Simulation summary

TaAu5 (P4/mmm), +0.75% uniaxial strain along [100] by r²SCAN -> lattice constant c 12.03 Å, density 18.39 g/cm^3, average nearest-neighbor distance 2.877 Å, minimum distance from Au to its nearest neighbors 2.853 Å, longest Au bond length in the first coordination shell 2.971 Å, mean transverse normal strain -0.289 %